First-principles data

formula, symmetry, system, method, remark, isotropic ³¹P hyperfine coupling constant [MHz], "anisotropic part of the ³¹P hyperfine tensor, (A∥ − a_iso)/2 [MHz]"
zinc-blende GaP, F-43m, "Zr on Ga's site, charge -1, spin 1, about Td symmetry, nucleus: P with 3 Ga at 2.33 to 2.34 Å and 1 Zr at 2.51 Å, 2.51 Å from the atom with the most spin, mean of 4 alike", r²SCAN on HSE06 geometries, the isotropic part lacks core polarization, -42.2, -0.88